Simulation summary

1. AuAl in Pnma: DFT-PBEsol heat of formation -0.4 eV/atom; vs observed: AuAl (β): formation enthalpy = -77.4 kJ/mol, or -0.401 eV/atom
2. MoSe5Te3VW2 in Pm, no. 6: r²SCAN+D3(BJ) heat of formation -0.5 eV/atom
3. Ag2Nb2Se5S in Amm2: PET-OMAD-S (machine-learned potential) heat of formation -0.6 eV/atom
4. BaSr3IrS6 in R-3c: DFT-r2SCAN heat of formation -1.8 eV/atom
5. Ga4TbTi2 in I4/mmm, no. 139: DFT-r2SCAN (remark: doubtful) heat of formation -0.6 eV/atom
6. ordered Ta0.25Nb0.75W in I4mm, no. 107: WC (remark: doubtful: it includes the strain energy of another functional's geometry) heat of formation -0.1 eV/atom
7. AgScZn2 in F-43m, no. 216: PET-OMat-S (machine-learned potential) heat of formation -0.3 eV/atom
8. NiIn3AuAg in I4/mmm: DFT-PBEsol heat of formation 0.0 eV/atom
9. Cu4Pd in C2/m, no. 12: DFT-r2SCAN heat of formation -0.1 eV/atom
10. C4NbSiTi2 in Pm, no. 6: optB88-vdW (remark: doubtful: it includes the strain energy of another functional's geometry) heat of formation -0.2 eV/atom
11. S2SeTe3Zn6 in P1, no. 1: DFT-HSE06 heat of formation -0.7 eV/atom
12. AuCl6Cs2Cu in I4/mmm, no. 139: DFT-HSE06 heat of formation -1.2 eV/atom
13. Al3In2N8Sc3 in P3m1, no. 156: optB88-vdW (remark: doubtful: it includes the strain energy of another functional's geometry) heat of formation -1.3 eV/atom
14. Cu2In2SSe4Zn in Cm, no. 8: DFT-PBEsol heat of formation -0.5 eV/atom
15. As2Be2LiNa in P-3m1, no. 164: DFT-r2SCAN heat of formation -0.5 eV/atom
16. CCoLa in P21/c, no. 14: OFR2 (remark: doubtful: it includes the strain energy of another functional's geometry) heat of formation -0.4 eV/atom